{"compound": "SrTl", "space_group": "Pm-3m", "system": "(110) surface, 14.2 Å film", "method": "HSE06", "theoretical Eg [eV]": 0.00}